Na4Y3VO8 [C2/m]
functional: r2SCAN+U shifted to the HSE06 gap
photon energy hν at the 1 per micron onset of direct absorption: 5.04 eV
calculated excess of the optical onset over the energy gap: 1.85 eV
photon energy hν at the 10 per micron onset of direct absorption: 5.14 eV
linear absorption coefficient (direct transitions, 589 nm): 0.00 per μm
ideal solar cell efficiency for a 0.5 μm thick absorber with direct absorption only: 0.1 %

Cd2ClF3 [Cmcm]
functional: r2SCAN shifted to the HSE06 gap
refractive index in the long-wavelength limit: 1.65
high-frequency dielectric constant: 2.73
index of refraction n for 589 nm light: 1.67
birefringence Δn at long wavelengths: 0.082
Δn at 589 nm: 0.088
Abbe number V_d: 44

rubidium lithium platinum chloride RbLiPtCl6 [No. 149]
functional: r2SCAN+rVV10
cohesive energy including spin-orbit coupling: 3.14 eV atom⁻¹

RaCeBr4 [C2/c]
functional: r2SCAN+U
absolute value of the spin moment μ_S at the Ce site (SOC included): 1.32 μ_B

tantalum ruthenium boride TaRuB [No. 51]
functional: r2SCAN
density of electronic states at ε_F: 0.53 per eV per atom

MgSb4Se7 [No. 164]
functional: r2SCAN+rVV10
elastic modulus c11: 92.8 GPa
elastic modulus c12: 30.2 GPa
elastic modulus c13: 20.6 GPa
elastic modulus c33: 41.5 GPa
elastic modulus c44: 19.1 GPa
elastic modulus c14: 7.3 GPa

cesium actinium niobium oxide CsAcNb2O7 [No. 123]
functional: r2SCAN
average Bader volume of Cs: 34.6 Å3
average Bader volume of Ac: 19.5 Å3
average Bader volume of Nb: 9.4 Å3
average Bader volume of O: 14.8 Å3

titanium tungsten carbide Ti2WC3 [No. 12]
functional: r2SCAN
plasma energy ħω_p: 4.68 eV
rms band velocity at the Fermi level: 5.19 ×10⁵ m/s
ρ_0λ product: 12.8 ×10⁻¹⁶ Ω m²
ω_p,min: 4.28 eV
maximum plasma frequency: 5.07 eV
product of bulk resistivity and mean free path (ρ_0λ) along the optimal axis: 10.9 ×10⁻¹⁶ Ω m²